DFT results

We ran PW6B95-D3(BJ)//ωB97X-D3(BJ) on an intermediate of the gas-phase oxidative addition TaHCp2 + SiH4 → TaH2(SiH3)Cp2 (triplet state, old and new bonds both present) (remark: not checked against measurements; strong spin-orbit coupling is left out) and found that its enthalpy at 298 K with respect to the infinitely separated reactants is 61.1 kJ/mol.

We ran r2SCAN-D4//ωB97X-D3(BJ) on the reactant complex of the gas-phase ligand exchange TaI5 + Al(N(CH3)2)3 → Ta(N(CH3)2)I4 + Al(N(CH3)2)2I (total electron spin 0) (remark: not checked against measurements) and found that its enthalpy at 298 K with respect to the infinitely separated reactants is -24.5 kJ/mol.

We ran PW6B95-D3(BJ)//ωB97X-D3(BJ) on an intermediate of the gas-phase silylation Rh(acac)(cod) + SiH2Cl2 → Rh(SiHCl2)(cod) + Hacac (singlet, whose only reacting bonds are the old Rh-O and the new Rh-Si; Hacac: acetylacetone (enol), acac: acetylacetonate, cod: 1,5-cyclooctadiene) (remark: not checked against measurements) and found that its enthalpy at 298 K with respect to the infinitely separated reactants is -14.7 kJ/mol.

When an intermediate in the gas-phase exchange of ligands between MoOCl3 and Zn(C2H5)2 to give MoO(C2H5)Cl2 and Zn(C2H5)Cl (doublet, with both the old and the new bonds, off the path) is calculated with r2SCAN-D4//ωB97X-D3(BJ) (remark: not checked against measurements), the enthalpy at 298 K with respect to the infinitely separated reactants is -62.1 kJ/mol.